| Crystal | Space group | Case | Functional | Remark | Result |
|---|---|---|---|---|---|
| glassy In2O3 | - | O atom (bonded to 4 In at 2.10 to 2.37 Å), defect-free, melt-quenched sample 3 | HSE06 on r²SCAN geometries | such values missed their lab check; a learned potential made the glass | ¹⁷O quadrupolar coupling constant C_Q -3.21 MHz |
| V_O + 2 F near the amorphous SiO2/amorphous InGaZnO4 interface, model 2 | - | 2.3 Å deep in a-InGaZnO4, measured from interface 1 | HISS | one site in one model; shallow levels aren't counted | stable charge state q for any E_F in the a-InGaZnO4 gap 0.00 e |
| polar orthorhombic (Pca21) HfO2 with Y on 3.12% of the cation sites, Gd on 3.12% of the cation sites and compensating vacancies on 1.56% of the O sites | - | stress-free, one quasi-random Hf30YGdO63 cell, uniform polarization reversal with the polar and spacer layers swapping roles | r2SCAN | not checked against measurements | ΔE between final and initial polarization states, E_final − E_initial, with dopants kept on their original sites 16.1 meV per formula unit; ½ΔP on switching, c-axis component 46.8 μC/cm² |
| glassy InGaZnO4 | - | In atom (bonded to 6 O; 2.83 Å from the defect) at interstitial H (charge -1; as a hydroxyl; nearest metals Ga at 2.4 Å, Zn at 2.6 Å, In at 2.8 Å, Ga at 3.1 Å and Zn at 3.3 Å) | r2SCAN | not checked against measurements; a learned potential made the glass; metals trap two of the electrons, and in HSE06 such forms are almost never as stable as charge +1; includes a lasting rearrangement of the glass; without the cell's charged background, about 0.2 eV higher per unit of positive charge; with the core hole its sign may differ | initial-state In 1s core-level binding energy shift relative to the In average in the defect-free film 0.10 eV; initial-state chemical shift of the In 1s XPS binding energy from the same atom's defect-free value -0.06 eV |
| gaseous GaH2(PMe3) | - | name: dihydrido(trimethylphosphine)gallium | ωB97M-V//ωB97X-D3(BJ) | not checked against measurements | IE_ad 5.21 eV |
| diamond cubic Si | Fd-3m | Ge on Si's site next to Zn on Si's site, charge +1, spin 3/2, about C3v symmetry, nucleus: Si with 4 Si at 2.36 Å, 6.01 Å from the atom with the most spin, mean of 3 alike | HSE06 | the ground state is unsure; probably depends on the cell's size; sensitive to the k-mesh; the isotropic part lacks core polarization | isotropic hyperfine constant a(²⁹Si) -2.99 MHz; axial component b of the ²⁹Si hyperfine tensor (A∥ = a + 2b) -1.64 MHz |
| hydroxylated β-Ga2O3(010) (5.8 terminal OH/nm², 5.8 bridging OH/nm²) | - | C atom (in C6H6N; bonded to N and 2 C) of the adsorbed product of the step OH* + aniline → NHPh* + H2O, adsorbate coverage of 0.73 per nm² | PBEsol ΔSCF on r²SCAN+rVV10 geometries | not checked against measurements; the product may have lower forms | ΔE_B(C 1s) relative to C bound to N and 2 C in aniline(g) -1.36 eV |
| ordered Hf0.5Zr0.5O2 | Cmmm | Ta_Hf defect, atoms exchanged with reservoirs of the pure elements | HSE06 | a hybrid suits this metal reservoir poorly; not checked against measurements | energy of defect formation with the Fermi level at the gap centre 1.34 eV; lowest-formation-energy charge state at midgap 1 e; defect formation energy at the valence band maximum (q = +1) -1.32 eV; defect formation energy at the valence band maximum (q = 0) 3.20 eV; defect formation energy at the valence band maximum (q = -3) 18.61 eV |
| gas-phase reaction Sb(OiPr)3 → Sb(OH)(OiPr)2 + propene | - | - | ωB97M(2)//PBE0-D3(BJ) | not checked against measurements | reaction enthalpy change, ΔH_rxn (298 K) 62.0 kJ mol⁻¹ |
| a free-standing (111) film of 3 cation layers cut from polar orthorhombic (Pca21) HfO2 | - | polar axis c, with 4 H2O taken up on each face per 45 Å² cell | HSE06 on r²SCAN+rVV10 geometries | not checked against measurements; some molecules are loosely bound and turn easily; sensitive to the arrangement of H; the k-mesh can miss a band edge | EA (bulk band edge, positive polar face) 0.09 eV; electron affinity from the bulk CBM at the negative polar surface 2.64 eV |
| gaseous AsI⁺ | - | doublet, cation of: arsenic monoiodide | ωB97X-D3(BJ) | - | zero-point vibrational energy (ZPVE) 0.021 eV; harmonic frequency 346 cm-1 |
| monoclinic (P21/c) Hf0.5Zr0.5O2 with Fe on 12.5% of the cation sites and compensating vacancies on 3.12% of the O sites | - | stress-free, one quasi-random Hf14Zr14Fe4O62 cell | r²SCAN+rVV10 | - | average Born effective charge of Fe 3.68 e; average Born effective charge of Hf 5.19 e; average Born effective charge of Zr 5.24 e; average Born effective charge of O -2.59 e |
| 6.9 C atoms per nm² between two hcp Ru(10-10) crystals | - | stacking from bottom to top, close-packed rows parallel | LAK + Landauer transport | the same calculation in r2SCAN missed its lab check on sharp joins of pure metals; an idealized interface | specific resistance (resistance × area) 0.749 fΩ m²; mean electron reflectivity 51.5 %; specific Landauer conductance (per unit area) 0.6875 ×10¹⁵ S/m² |
| zinc-blende BN | - | Vac_N defect, energetically preferred configuration in each charge state | DD-r²SCAN | not checked against measurements | trap level E_t − E_v (+/0) 5.03 eV; pressure coefficient of ε(+1/0) − E_V -3 meV/GPa; d(E_C − E_T)/dp, +1/0 level 6 meV/GPa |
| H2 on the bare CoSi2(111) surface, terminated by a complete Si-Co-Si trilayer | - | coverage 0.91 per nm², reacted: split into 2 × H (on Co and Si), 1 H-H bond opened | rev-vdW-DF2 | not checked against measurements; other products may be lower | reactive adsorption energy E_ads vs. gas-phase adsorbate (more negative = stronger binding) -0.55 eV |
| GaAs | F-43m | under uniaxial strain perpendicular to (100), in-plane lattice parameters fixed | r2SCAN | - | volume change at 36% tensile strain 36.0 %; volume change at 39% tensile strain 39.0 %; volume change at 42% tensile strain 42.0 % |
| amorphous InGaZnO_x (In/Ga/Zn molar ratio 2/1/1) | - | In atom (bonded to 5 O; 2.41 Å from the defect) at interstitial H (charge -1; as a hydroxyl; nearest metals In at 2.4 Å, In at 2.6 Å, Zn at 2.6 Å, In at 2.6 Å and In at 3.3 Å) | LAK on r²SCAN geometries | such values missed their lab check, which had only other elements; a learned potential made the glass; it may ionize in a larger cell; metals trap two of the electrons, and in HSE06 such forms are almost never as stable as charge +1 | C_Q (e²qQ/h) of ¹¹⁵In 374 MHz |
| zircon (ZrSiO4) | - | C_i defect, minimum-energy geometry along the jump path | r2SCAN | a rival form or path lies close; not checked against measurements | minimum principal component of the elastic dipole tensor, charge state +4, Fermi level at the valence band maximum (positive for expansion) 8.3 eV; intermediate principal component of the defect elastic dipole in charge state +4, Fermi energy at the valence-band maximum, positive for a defect that expands the host 13.0 eV; maximum eigenvalue of the elastic dipole tensor P_ij for q = +4 and E_F = E_VBM (positive = expansive) 21.1 eV |
| near-interface Ga dangling bond with three As back-bonds at HfO2/GaAs(110) | - | d = 0.9 Å from interface 2 into GaAs, lower GaAs(110)/HfO2 interface | HSE06 | one site in one model | net spin polarization N↑ − N↓ in charge state 0 1 μ_B; shortest bond length of the Ga atom, to As, charge state 0 2.507 Å; intrinsic atomic orbital (IAO) partial charge of Ga in charge state 0 -0.02 e; maximum Hirshfeld spin moment on a single atom (Ga), charge state 0 0.43 μ_B |
| selenium–hafnium neutral-atom pair in isolation | - | CM-frame energies, classical scattering off the repulsive wall of the lowest electronic state found | scalar-relativistic MP2 | not checked against measurements; less sure, as one determinant describes the pair poorly | MTCS at 100 eV 4.79 Å²; MTCS at 300 eV 3.05 Å²; MTCS at 1000 eV 1.71 Å² |
| aqueous cleavage of the Ga-O bond of Ga(OH)2(H2O)-OGa(OH)2(H2O) (a cluster model of Ga2O3) by oxalic acid | - | 3 additional explicit water molecules, 1 M etchant, alternative to the lowest pathway found, incoming group binds to the metal first | ωB97M-V/SMD//B3LYP-D4 | this method missed its lab check; rough, as a constrained structure stands in for a saddle; the metal has fewer neighbors than in many solids, so may react far more easily than its film; the metal may hold too few waters; ωB97M-V's barriers on metals are below measured ones; forms with a further bridge, which can be much lower, were left out | Gibbs free energy barrier at 25 °C (largest rise from the reactants or any preceding minimum) 63.2 kJ mol⁻¹ |
| dissociative electron capture by gaseous Hf(SH)3 to form the Hf(SH)2⁻ anion and neutral SH | - | - | PBE0-D3(BJ)//ωB97X-D3(BJ) | not checked against measurements | thermochemical threshold at 0 K 2.79 eV |
| interstitial H near the interface of amorphous HfO2 on amorphous Al2O3 | - | 0.8 Å into the amorphous Al2O3 from interface 2, bonded to 1 O at charge +1, bonded to 2 Hf at charge -1 | TASK | one site in one model; the H stays a proton, with its electrons on the stack's own atoms; not converged with the cell's size; a charge may be bound only by the small cell; its depth differs with its charge; the same calculation in HSE06 missed its lab check | effective correlation energy U_eff at charge state 0 -3.57 eV |
| the gas-phase dissociation CI → C + I | - | - | CCSD(T)//ωB97X-D3(BJ) | not checked against measurements | ΔE_diss(0 K) 2.64 eV |
| zinc-blende InP | F-43m | interstitial H, charge -1, no free-carrier scattering | HSE06 (partly with r²SCAN force constants) + T-matrix and Boltzmann transport | the same calculation in r2SCAN missed its lab check on dopants that give free carriers; the defect's scattering is probably a little low; rough, as an atom is too loosely held to be harmonic; rough, as it relaxed to another structure than r2SCAN's; that move may be an artifact of one k-point | defect concentration at which κ_latt(300 K) is 10% below its defect-free value 1.6e+18 cm⁻³; defect concentration at which κ_latt(300 K) is 50% below its defect-free value 2.8e+19 cm⁻³ |
| amorphous In-Ga-Zn oxide (In:Ga:Zn = 5:1:3) | - | In atom (neighbours O at 2.08, 2.09, 2.15 and 2.32 Å; nearest metal Zn at 3.01 Å; 2.03 Å from the defect) with the most spin in its sphere at an O vacancy (charge +1; the missing O was bonded to 4 In; nearest metals In at 2.0 Å, In at 2.4 Å, In at 2.6 Å, In at 2.6 Å and Zn at 3.3 Å) | LAK on r²SCAN geometries | not checked against measurements; a learned potential made the glass; it may ionize in a larger cell; the isotropic part lacks core polarization | isotropic hyperfine constant A_iso of ¹¹⁵In 3775 MHz; smallest-magnitude principal value of the ¹¹⁵In hyperfine tensor 3691 MHz; principal ¹¹⁵In hyperfine coupling constant of intermediate magnitude 3694 MHz; principal hyperfine parameter A_ii of ¹¹⁵In (largest in magnitude) 3941 MHz |
| gas-phase reaction HfF4(PMe3) → HfF4 + PMe3 | - | - | a collision-limit estimate on r²SCAN-D4//PBE0-D3(BJ) | not checked against measurements | log₁₀ of the upper-bound high-pressure-limit rate coefficient in s⁻¹ at 200 °C 7.9; log₁₀ of the upper-bound high-pressure-limit rate coefficient in s⁻¹ at 300 °C 9.6; log₁₀ of the upper-bound high-pressure-limit rate coefficient in s⁻¹ at 400 °C 10.8 |
| (Gd, Nb) co-doped monoclinic HfO2 (P21/c) with 3.12% Gd and 3.12% Nb on the cation sites | - | relaxed lattice parameters and positions (zero stress), one Hf30GdNbO64 SQS, no configurational averaging | PBEsol | not checked against measurements | average high-frequency dielectric constant ε_∞ 5.01 |
| interstitial chlorine in amorphous gallium zinc oxide (Ga:Zn = 1:1) | - | at a site where it rests at charge -1 as a chloride ion, with Cl bonded to Zn at 2.26 Å, Zn at 2.38 Å, Ga at 2.67 Å, Fermi level at the conduction band minimum, against ½Cl2 | HSE06 | a learned potential made the glass; not checked against measurements; one site in one model | formation energy at charge -1 -0.82 eV |
| reaction TiCpCl3* + SiH3* → TiCpCl2* + SiH3Cl* on Si-terminated TiSi(210) (axes b < c < a) | - | - | harmonic transition-state theory on r²SCAN+rVV10//rev-vdW-DF2 | the same calculation in rev-vdW-DF2 missed its lab check on barriers | log10 k_fwd (s⁻¹ per site, unit coverages) at 200 °C 9.7; log10 k_fwd (s⁻¹ per site, unit coverages) at 300 °C 10.1; log10 k_fwd (s⁻¹ per site, unit coverages) at 400 °C 10.5; log₁₀(k_−1/s⁻¹), reverse step, per site with θ = 1 for each reacting adsorbate, T = 300 °C 8.0 |
| polar o-phase (Pca21) Hf0.5Zr0.5O2(001) with RuAl(110) top and bottom contacts shorted together | - | 8 cation planes thick, ordered alloy, CsCl-type RuAl strained to fit the film, abrupt single-domain model, polarization counted from cubic fluorite, polarized from bottom to top, with one O vacancy in the outermost layer at the bottom interface, one per 79 Å², neutral cell, planes counted from the interface that the polarization points away from | r²SCAN+rVV10 | not checked against measurements | N(E_F) in cation plane 7 0.0046 per eV per cation; N(E_F) in cation plane 8 0.089 per eV per cation |
| conversion of MoNF* and H* to MoN* and HF* on the mixed Mo–N termination of β-Mo2N(001) | - | - | rev-vdW-DF2 | this method puts whole depositions too far uphill | reaction energy at infinite separation of the adsorbed species 2.15 eV |